Within PBEsol, ScRhCuSi in #216 (with the lattice vectors of ScRhCuAl) is found to have a density of states within about 0.2 eV of the Fermi level of 0.537 states/eV per atom, a mean Fermi velocity of 4.323 10⁵ m/s, a Drude plasma energy (mean over directions) of 4.353 eV and a resistivity times mean free path, ρλ (mean over directions) of 11.88 10⁻¹⁶ Ω m².

Within PBEsol, PbNb$_{2}$GaSb$_{2}$ in #115 is found to have a density of states within about 0.2 eV of the Fermi level of 0.392 states/eV per atom, a shear modulus (Hill average) of 79.03 GPa, a Young's modulus (Hill average) of 194.8 GPa, an elastic constant C11 of 196.5 GPa, an elastic constant C12 of 100.5 GPa and an elastic constant C13 of 60.24 GPa.

Hf$_{4}$CuGa in #97 was studied in HSE06, where its density of states within about 0.2 eV of the Fermi level equals 0.572 states/eV per atom, its shear modulus (Hill average) equals 45.46 GPa, its Young's modulus (Hill average) equals 121.0 GPa, its elastic constant C11 equals 194.8 GPa, its elastic constant C12 equals 75.55 GPa and its elastic constant C13 equals 90.01 GPa.

CrB-type MnB was studied in PBEsol+SOC, where its density of states within about 0.2 eV of the Fermi level equals 0.541 states/eV per atom, its largest spin moment on one atom equals 1.839 μB and its largest orbital moment on one atom, in size equals 0.014 μB.

AgHg$_{2}$Ga in #160 was studied in PBEsol, where its density of states within about 0.2 eV of the Fermi level equals 0.291 states/eV per atom, its mean Fermi velocity equals 9.184 10⁵ m/s, its shear modulus (Hill average) equals 12.59 GPa, its Young's modulus (Hill average) equals 35.58 GPa, its elastic constant C11 equals 76.10 GPa and its elastic constant C12 equals 59.81 GPa.

Within HSE06, PdPtAgGa in #139 ((001) in-plane biaxial strain of -2%) is found to have a density of states within about 0.2 eV of the Fermi level of 0.200 states/eV per atom, an energy relative to the unstrained cell of 5.236 meV/atom and a mean in-plane stress, positive in tension of -2.999 GPa.

AuGeTe$_{4}$ in #12 (under biaxial strain of +2.4% in the (010) plane, other dimensions fixed) was studied in PBEsol, where its density of states within about 0.2 eV of the Fermi level equals 0.555 states/eV per atom, its energy relative to the unstrained cell equals 12.71 meV/atom and its mean in-plane stress, positive in tension equals 2.949 GPa.

Within r2SCAN+rVV10, TiCuB in P-3m1 is found to have a density of states within about 0.2 eV of the Fermi level of 0.423 states/eV per atom.

Within r2SCAN, V2Ru in I4/mmm is found to have a density of states within about 0.2 eV of the Fermi level of 0.697 states/eV per atom, a mean Fermi velocity of 4.279 10⁵ m/s, a shear modulus (Hill average) of 112.1 GPa, a Young's modulus (Hill average) of 293.1 GPa, an elastic constant C11 of 432.1 GPa and an elastic constant C12 of 177.1 GPa.

Within PBEsol+SOC, Pt2B in P63/mmc (+2.25% biaxial strain in the (0001) plane) is found to have a density of states within about 0.2 eV of the Fermi level of 0.560 states/eV per atom.

Within BEEF-vdW, TaNb in #227 is found to have a density of states within about 0.2 eV of the Fermi level of 1.452 states/eV per atom, a mean Fermi velocity of 5.250 10⁵ m/s, a shear modulus (Hill average) of 52.07 GPa, a Young's modulus (Hill average) of 142.7 GPa, an elastic constant C11 of 258.8 GPa and an elastic constant C12 of 144.8 GPa.

Within PBEsol, MgZn$_{3}$S$_{2}$Se$_{2}$ in #166 (with the lattice vectors of MgCd$_{3}$S$_{2}$Se$_{2}$) is found to have a density of states within about 0.2 eV of the Fermi level of 0.169 states/eV per atom.